DFT results

a-SiCN:H (39 at.% H, Si36N22C28H54), reaction Si-C + HCl → Si-Cl + H-C of one molecule with one Si-C bond, at one 1.85 Å bond picked as typical, with the attacked Si bonded to 1 H, 1 N and 2 C, and the leaving C to 1 H and 3 Si at angles of 106°, 110° and 116° to the bond, at the transition state
functional: r2SCAN+rVV10
remark: the glass is a bond-switching model; the highest of 2 saddles
Si–C distance (attacked atom to leaving atom): 2.13 angstrom
distance between the attacked Si and the Cl of the molecule: 2.55 angstrom
r(Cl_mol···H_transferred): 2.48 angstrom
distance between the leaving C and the transferred H: 1.15 angstrom